First-principles data

formula & symmetry & case & theory & remark & result \\
\hline
V4W3 & R-3m & - & MACE-MPA-0 (machine-learned potential) & - & C$_{44}$ 93.38 GPa; Voigt-Reuss-Hill Poisson ratio ν$_{VRH}$ 0.376; polycrystalline longitudinal sound velocity 5.486 km s⁻¹; speed of sound (shear waves, polycrystal) 2.443 km s⁻¹; Debye characteristic temperature from elastic data 335.7 K \\
Zr2IrPd3Si4 & P-4m2 & on the lattice of Zr2IrNi3Si4 & DFT (r2SCAN) & - & calculated energy gap 0.0 eV \\
In$_2$AlSb$_3$ & Cmcm & - & HLE17 & doubtful: the cells may differ in a second way, such as a distortion that only some of them made, so their differences needn't come from the stated change & mean density of states in a window of roughly ±0.4 eV centred on E$_F$ 0.438 states/eV per atom \\
TiNb6Ga & Amm2 & - & hybrid DFT (HSE06) & - & calculated energy gap 0.0 eV \\
C$_6$Br$_2$N$_4$S$_2$ & P2$_1$/c & 6 GPa & HSE06+D3 & - & calculated direct band gap 1.642 eV \\
C$_7$H$_5$ClO$_2$ & P2$_1$ & - & DD-r2SCANH & - & calculated energy gap 4.5 eV \\
Sb$_7$PS$_{12}$ & Pm & - & HSE06+D3 & - & calculated energy gap 1.5 eV \\
Co$_2$PdFe$_4$ & I4mm & -0.8% (110) biaxial strain & DFT (PBEsol) & - & mean density of states in a window of roughly ±0.2 eV centred on E$_F$ 0.755 states/eV per atom; spin polarization P close to the Fermi level -23.08 %; largest local spin magnetic moment μ$_{spin}$ 2.760 μ_B; energy relative to the unstrained structure 1.758 meV per atom; average in-plane stress (tensile positive) -2.970 GPa \\